| Compound | Symmetry | System | measured | Method | Result |
|---|---|---|---|---|---|
| KCd2Sb2 | I4/mmm | - | - | r2SCAN+rVV10 | density 5.64 g/cm³; energy above competing phases 44 meV/atom; cohesive energy 2.12 eV/atom; states at Fermi level 0.40 per eV per atom |
| cubic PbSn3Te4 (lead tin telluride) | Pm-3m | - | - | r2SCAN+rVV10 | density 6.88 g/cm³; energy above competing phases 5 meV/atom; cohesive energy 3.27 eV/atom |
| trigonal ZrSrTeO6 | P312 | - | - | r²SCAN | density 4.99 g/cm³; energy above competing phases 25 meV/atom; cohesive energy 5.51 eV/atom |
| monoclinic TmGaS3 (thulium gallium sulfide) | P21/m | - | - | HSE06+D3 | density 4.75 g/cm³ |
| monoclinic Ba2TiS4 (barium titanium sulfide) | P21/c | no spin | - | r2SCAN+rVV10 | density 3.88 g/cm³; cohesive energy 5.21 eV/atom |
| cubic Pr-Cu-Ag compound PrCu4Ag | F-43m | - | - | r²SCAN | density 8.89 g/cm³; energy above competing phases -4 meV/atom; states at Fermi level 0.40 per eV per atom |
| monoclinic CsBaNbSe4 (cesium barium niobium selenide) | P21/m | - | - | r2SCAN+rVV10 | density 4.62 g/cm³; energy above competing phases -27 meV/atom; cohesive energy 4.49 eV/atom |
| trigonal MgGe4O9 | P321 | - | - | r²SCAN | density 4.73 g/cm³; energy above competing phases 191 meV/atom; cohesive energy 4.87 eV/atom |
| monoclinic NaSbP2S6 | P21 | - | - | r2SCAN+rVV10 | density 2.92 g/cm³; energy above competing phases 8 meV/atom; cohesive energy 3.48 eV/atom |
| tetragonal HfSiS | P4/nmm | - | - | r²SCAN | density 7.94 g/cm³; energy above competing phases -74 meV/atom; cohesive energy 5.92 eV/atom; states at Fermi level 0.12 per eV per atom |
| tetragonal U2PdC2 (uranium palladium carbide) | I4/mmm | - | - | r2SCAN+rVV10 | density 12.83 g/cm³; energy above competing phases 51 meV/atom; cohesive energy 6.68 eV/atom; states at Fermi level 0.71 per eV per atom |
| Ag4SbSe5 | I4/m | - | - | r²SCAN | density 7.24 g/cm³; energy above competing phases 27 meV/atom; cohesive energy 2.80 eV/atom; states at Fermi level 0.49 per eV per atom |
| tetragonal Sr4CaO5 (strontium calcium oxide) | I4/m | - | - | r²SCAN | density 4.73 g/cm³; energy above competing phases 20 meV/atom; cohesive energy 5.35 eV/atom |
| tetragonal SnCa7Sb2O2 | I4mm | no spin | - | r²SCAN | density 3.77 g/cm³; cohesive energy 4.17 eV/atom |
| hexagonal Dy-Er compound DyEr3 | P63/mmc | - | - | r²SCAN | density 8.77 g/cm³; states at Fermi level 0.85 per eV per atom |
| tetragonal PbLi2GeS4 | I-42m | - | density = 4.244 g/cm³ (tetragonal, 173 K, calculated from X-ray cell) | r2SCAN+rVV10 | density 4.25 g/cm³; energy above competing phases -20 meV/atom; cohesive energy 3.80 eV/atom |
| rhombohedral Nd-Fe-Rh compound Nd2Fe4Rh13 | R3m | - | - | r²SCAN | density 10.43 g/cm³; energy above competing phases 85 meV/atom; states at Fermi level 1.09 per eV per atom |
| cubic Be15TiS16 (beryllium titanium sulfide) | I-43m | - | - | r²SCAN | density 2.41 g/cm³; energy above competing phases 66 meV/atom; cohesive energy 4.58 eV/atom |
| rhombohedral SnGeSe2 | R3m | - | - | r2SCAN+rVV10 | density 5.79 g/cm³; energy above competing phases 64 meV/atom; cohesive energy 3.53 eV/atom |
| orthorhombic Bi3FeO6 (bismuth iron oxide) | Cmc21 | - | - | r2SCAN+U | density 8.38 g/cm³; energy above competing phases 70 meV/atom |
| distorted rutile molybdenum dioxide | - | - | density = 6.47 g/cm³ (given as specific gravity), cohesive energy = 6.03 eV per atom (atomization enthalpy at 298 K, from measured heats, thermochemical cycle) | r²SCAN | density 6.47 g/cm³; cohesive energy 5.88 eV/atom; states at Fermi level 0.16 per eV per atom |
| cubic Mn-Fe compound Mn17Fe12 | I-43m | - | - | r²SCAN | density 6.99 g/cm³; energy above competing phases 112 meV/atom; cohesive energy 3.71 eV/atom; states at Fermi level 0.57 per eV per atom |
| orthorhombic Sm(CO3)(OH) | P212121 | - | - | r²SCAN | density 5.12 g/cm³; energy above competing phases -17 meV/atom |
| trigonal Cd3K2SiP4 | P-3m1 | - | - | r²SCAN | density 3.85 g/cm³; cohesive energy 2.71 eV/atom |
| orthorhombic Zr2Ni3Si4 (zirconium nickel silicide) | Cmce | - | - | GGA-PBEsol | density 6.50 g/cm³; energy above competing phases -17 meV/atom; states at Fermi level 0.37 per eV per atom |
| rhombohedral Zr4CuO2 (zirconium copper oxide) | R-3m | - | - | r²SCAN | density 6.98 g/cm³; energy above competing phases 201 meV/atom; cohesive energy 6.17 eV/atom; states at Fermi level 0.38 per eV per atom |
| tetragonal Si2Te | I4/mmm | - | - | r²SCAN | density 3.84 g/cm³; energy above competing phases 143 meV/atom; cohesive energy 3.80 eV/atom; states at Fermi level 0.18 per eV per atom |
| cubic ScZr3N4 (scandium zirconium nitride) | Pm-3m | - | - | r²SCAN | density 6.55 g/cm³; energy above competing phases 5 meV/atom; cohesive energy 7.05 eV/atom; states at Fermi level 0.28 per eV per atom |
| tetragonal Pr2WC2 (praseodymium tungsten carbide) | P42/mnm | - | - | r²SCAN | density 9.06 g/cm³; energy above competing phases -30 meV/atom; states at Fermi level 0.52 per eV per atom |
| trigonal VBaTeO6 | P-31c | - | - | r2SCAN+U | density 5.09 g/cm³; energy above competing phases 27 meV/atom |
| rhombohedral AlGeTe3 | R-3 | - | - | r2SCAN+rVV10 | density 5.43 g/cm³; energy above competing phases -6 meV/atom; cohesive energy 3.36 eV/atom |
| monoclinic Hg4SeS3 | C2 | - | - | r²SCAN | density 7.79 g/cm³; energy above competing phases 3 meV/atom; cohesive energy 1.90 eV/atom |